Computed values

tBuOH adsorbed on bare Ru(0001), coverage 0.99 per nm², intact by rev-vdW-DF2 → shortest O_ads–Ru_surf bond distance 2.25 Å